[HSE06 hybrid DFT] MgVO3 [Cmcm], +0.8% biaxial strain in the (100) plane: average electron effective mass = 2.06 mₑ